First-principles data

## antipolar orthorhombic (Pbca) ZrO2 with Ce on 6.25% of the cation sites, clamped to the polar phase's (001) plane at -1% biaxial strain, in its own lowest orientation, one quasi-random Zr30Ce2O64 cell
DFT-PBEsol results
remark: not checked against measurements
pseudocubic short-axis length: 5.026 Å
intermediate edge length of the pseudocubic cell: 5.123 Å
maximum pseudocubic lattice parameter: 5.221 Å